dissociative electron attachment to gas-phase Sc(OH)$_{2}$ forming OH⁻ and Sc(OH) / CCSD(T)//ωB97X-D3(BJ) (remark: not checked against measurements) / thermodynamic energy threshold E$_{thr}$ at 0 K: 3.36 eV
gas-phase dissociative ionization e⁻ + YCl3(OMe2) → YCl2(OMe2)⁺ + Cl + 2 e⁻ / B2GP-PLYP-D3(BJ)//ωB97X-D3(BJ) (remark: not checked against measurements) / thermodynamic energy threshold E$_{thr}$ at 0 K: 11.06 eV
gas-phase dissociative ionization e⁻ + GaH(OtBu) → GaH + OtBu⁺ (rearranged) + 2 e⁻ / r²SCAN-D4//ωB97X-D3(BJ) (remark: not checked against measurements) / thermodynamic energy threshold E$_{thr}$ at 0 K: 8.45 eV
gas-phase dissociative electron attachment e⁻ + MoCl3(OMe) → MoCl3 + OCH3⁻ / PBE0-D3(BJ)//ωB97X-D3(BJ) (remark: not checked against measurements) / thermodynamic energy threshold E$_{thr}$ at 0 K: 1.78 eV
gas-phase dissociative ionization e⁻ + WCl5(SMe2) → WCl5 + Me2S⁺ + 2 e⁻ / B2GP-PLYP-D3(BJ)//ωB97X-D3(BJ) (remark: not checked against measurements) / thermodynamic energy threshold E$_{thr}$ at 0 K: 9.65 eV
gas-phase dissociative electron attachment e⁻ + CoCp(OH2) → Co(OH2) + Cp⁻ / ωB97M-V//ωB97X-D3(BJ) (remark: not checked against measurements) / thermodynamic energy threshold E$_{thr}$ at 0 K: 1.46 eV
electron-impact fragmentation of CHF$_{2}$CF$_{2}$ gas into the cation CHF$_{2}$CF⁺ and the atomic anion F⁻, parent molecule: 1,1,2,2-tetrafluoroethyl radical / r²SCAN-D4//ωB97X-D3(BJ) (remark: not checked against measurements) / thermodynamic energy threshold E$_{thr}$ at 0 K: 11.52 eV
the gas-phase dissociative electron attachment e⁻ + SnMe(NMe2)2 → Sn(NMe2)2 + CH3⁻ / PBE0-D3(BJ)//ωB97X-D3(BJ) (remark: not checked against measurements) / thermodynamic energy threshold E$_{thr}$ at 0 K: 1.06 eV
electron-impact fragmentation of ZrF$_{3}$Cl gas into the cation ZrF$_{2}$Cl⁺ and the atomic anion F⁻ / ωB97M-V//ωB97X-D3(BJ) (remark: not checked against measurements) / thermodynamic energy threshold E$_{thr}$ at 0 K: 11.20 eV
the gas-phase dissociative electron attachment e⁻ + V(SiH3)3 → V(SiH3)2 + SiH3⁻ / PBE0-D3(BJ)//ωB97X-D3(BJ) (remark: not checked against measurements) / thermodynamic energy threshold E$_{thr}$ at 0 K: 0.22 eV
gas-phase ion-pair formation e⁻ + AlMe2(acac) → AlMe2⁺ + acac⁻ + e⁻, acac: acetylacetonato / PBE0-D3(BJ)//ωB97X-D3(BJ) (remark: not checked against measurements) / thermodynamic energy threshold E$_{thr}$ at 0 K: 9.25 eV
the gas-phase ion-pair formation e⁻ + SiPhCl2 → SiPhCl⁺ + Cl⁻ + e⁻ / r²SCAN-D4//ωB97X-D3(BJ) (remark: not checked against measurements) / thermodynamic energy threshold E$_{thr}$ at 0 K: 7.87 eV
gas-phase DEA channel In(OAc)$_{2}$ + e⁻ → In(OAc)⁻ + OAc / r²SCAN-D4//ωB97X-D3(BJ) (remark: not checked against measurements) / thermodynamic energy threshold E$_{thr}$ at 0 K: 1.69 eV
the gas-phase dissociative electron attachment e⁻ + TaH3 → TaH2⁻ + H / ωB97M-V//ωB97X-D3(BJ) (remark: not checked against measurements; a ground state's spin is unsure) / thermodynamic energy threshold E$_{thr}$ at 0 K: 2.30 eV
the gas-phase dissociative ionization e⁻ + GeH3(iPr) → GeH2(iPr)⁺ + H + 2 e⁻ / r²SCAN-D4//ωB97X-D3(BJ) (remark: not checked against measurements) / thermodynamic energy threshold E$_{thr}$ at 0 K: 10.60 eV
gas-phase dissociative ionization e⁻ + PEt2 → PEt⁺ + C2H5 + 2 e⁻ / r²SCAN-D4//ωB97X-D3(BJ) (remark: not checked against measurements) / thermodynamic energy threshold E$_{thr}$ at 0 K: 10.67 eV